DFT results

a-InGaZnO (In:Ga:Zn = 1:3:6), O atom (bonded to 2 In and 2 Zn at 2.03 to 2.12 Å), defect-free, quenched sample 6
functional: DFT (r2SCAN)
remark: such values missed their lab check; a learned potential made the glass
¹⁷O quadrupolar coupling constant C_Q: 2.65 MHz
quadrupolar asymmetry parameter η_Q: 0.28

amorphous Ga2O3, O atom (bonded to 3 Ga; 2.50 Å from the defect) at an O vacancy with one H 2.4 Å away (charge -1; as H on metal; the missing O was bonded to 4 Ga; the metals nearest to the vacant site are Ga at 1.2 Å, Ga at 1.5 Å, Ga at 3.2 Å, Ga at 3.4 Å and Ga at 3.4 Å)
functional: DFT (r2SCAN)
remark: such values missed their lab check; a learned potential made the glass; metals trap two of the electrons
¹⁷O quadrupolar coupling constant C_Q: 5.81 MHz
quadrupolar asymmetry parameter η_Q: 0.38

a-InGaZnO (In:Ga:Zn = 3:2:1), O atom (bonded to 1 In, 1 Ga and 1 Zn; 1.48 Å from the defect) at interstitial H (charge -1; as a hydroxyl; nearest metals Ga at 2.3 Å, Zn at 2.6 Å, In at 2.7 Å, Ga at 2.7 Å and Ga at 3.0 Å)
functional: LAK on r²SCAN geometries
remark: such values missed their lab check; a learned potential made the glass; it may ionize in a larger cell; metals trap two of the electrons, and in HSE06 such forms are almost never as stable as charge +1; the sign means little, as η is near 1
¹⁷O quadrupolar coupling constant C_Q: 2.63 MHz

a-InGaZnO (In:Ga:Zn = 1:4:1), O atom (bonded to 1 In and 2 Ga; 3.74 Å from the defect) at an O vacancy holding one H (charge -1; as H on metal; the missing O was bonded to 1 In and 2 Ga; nearest metals In at 1.8 Å, Ga at 1.8 Å, Ga at 2.4 Å, Ga at 3.2 Å and Ga at 3.3 Å)
functional: HSE06 on r²SCAN geometries
remark: such values missed their lab check; a learned potential made the glass; metals trap two of the electrons, and in HSE06 such forms are almost never as stable as charge +1
¹⁷O quadrupolar coupling constant C_Q: 5.18 MHz

amorphous In-Ga-O with In:Ga = 2:1, O atom (bonded to 2 In and 2 Ga; to 2 In and 1 Ga without the defect; 3.33 Å from the defect) at interstitial H (charge -1; as H on metal; nearest metals In at 1.7 Å, Ga at 2.6 Å, In at 2.8 Å, In at 3.0 Å and In at 3.4 Å)
functional: DFT (r2SCAN)
remark: such values missed their lab check; a learned potential made the glass; usually not the lowest form at this charge; includes a lasting rearrangement of the glass
¹⁷O quadrupolar coupling constant C_Q: 1.93 MHz
quadrupolar asymmetry parameter η_Q: 0.68

amorphous In-Ga-O with In:Ga = 1:2, O atom (bonded to 2 In and 2 Ga; 3.46 Å from the defect) at interstitial H (charge +1; as a hydroxyl; nearest metals Ga at 2.3 Å, Ga at 2.4 Å, In at 2.5 Å, Ga at 3.0 Å and In at 3.0 Å)
functional: DFT (r2SCAN)
remark: such values missed their lab check; a learned potential made the glass
¹⁷O quadrupolar coupling constant C_Q: 1.57 MHz
quadrupolar asymmetry parameter η_Q: 0.13

amorphous In-Zn-O with In:Zn = 2:1, O atom (bonded to 4 In; 2.93 Å from the defect) at an O vacancy (charge +2; the missing O was bonded to 1 In and 3 Zn; nearest metals Zn at 1.8 Å, Zn at 2.0 Å, In at 2.7 Å, Zn at 2.7 Å and In at 3.3 Å)
functional: DFT (r2SCAN)
remark: such values missed their lab check; a learned potential made the glass
¹⁷O quadrupolar coupling constant C_Q: 1.89 MHz
quadrupolar asymmetry parameter η_Q: 0.76

a-InGaZnO (In:Ga:Zn = 2:1:2), O atom (bonded to 2 In, 1 Ga and 1 Zn; 2.71 Å from the defect) at an O vacancy holding one H (charge -1; as H on metal; the missing O was bonded to 1 Ga and 3 Zn; nearest metals Zn at 1.7 Å, Ga at 2.1 Å, Zn at 2.5 Å, Zn at 2.8 Å and In at 2.8 Å)
functional: DFT (r2SCAN)
remark: such values missed their lab check; a learned potential made the glass; it may ionize in a larger cell; metals trap two of the electrons, and in HSE06 such forms are almost never as stable as charge +1
¹⁷O quadrupolar coupling constant C_Q: -2.47 MHz
quadrupolar asymmetry parameter η_Q: 0.46